DFT results

formula  symmetry  case  method  remark  result  experiment
CoNi2Si6  Immm  -  PBE  -  density of states within about 0.4 eV of the Fermi level 0.168 states/eV per atom  -
In2Al5GaAs8  Imm2  -  r2SCAN  -  formation energy -0.5 eV per atom  -
ordered CdSe0.5Te0.5  P3m1  (11-20) face, 8.9 Å film  HSE06@PBE  -  ionization potential 6.0 eV  -
Cd3SeTe2  P3m1  (11-20) face, 8.9 Å film  PW91  -  ionization potential 5.4 eV  -
YSc2N3  P4/mmm  neutral Y vacancy, 48-atom cell  LDA  -  mean outward shift of the defect site's first shell of neighbours 0.082 Å; largest shift of a host atom 0.114 Å  -
AgCoAl  I4mm  (100) face, 5.8 Å film  PBE  doubtful: it includes the strain energy of another functional's geometry  surface energy 1.7 J/m²  -
FeSi-type chromium monosilicide  -  (001) face, 4.6 Å film  PBE  doubtful  calculated band gap 0.0 eV  bulk CrSi (P213): band gap = 0 eV (metallic, no gap)
yttrium monochloride (YCl)  -  substitutional S impurity at the Cl site (S(Cl)) in a sheet, 25% S  PBEsol  -  height between the outermost atoms 6.115 Å; mean distance from the doped site to its 3 nearest neighbours 2.580 Å; change in area per atom 7.597 %  -
In4GaAs2Sb3  Cm  -  LDA  -  calculated gap between filled and empty levels 0.000 eV  -
Re2Ru3Pd3  P-1  substitutional Fe impurity at the Ru site (Fe(Ru)) (next to 5 Pd, 3 Re and 4 Ru), 1 in 12  PET-OMat-S (machine-learned potential)  -  substitution energy 0.1 eV  -
lautite (CuAsS)  Pnma  neutral S-on-Cu antisite, 24-atom cell  LDA  -  density of states within about 0.4 eV of the Fermi level 0.259 states/eV per atom  -
ScNbGa2  P4/mmm  -  rSCAN  doubtful: it includes the strain energy of another functional's geometry  formation energy -0.5 eV per atom  -
Ti4Al2CN  P-3m1  neutral Al vacancy (V(Al)), 32-atom cell  r2SCAN  -  density of states within about 0.4 eV of the Fermi level 0.513 states/eV per atom  -
CaAgAs  P-62m  -  PBEsol  -  bulk modulus 70 GPa  -
CuInPI  R3m  (11-20) face, 6.2 Å film  PBEsol  -  ionization potential 4.8 eV  -
TiTaGe2  Amm2  -  PET-OMat-S (machine-learned potential)  doubtful  volume 17 Å³ per atom  -